Simulation summary

Calculations on tetragonal Li4Mn2TiSnO8 [P4122, no. 91] with r2SCAN+U yield a K0 of 103 GPa.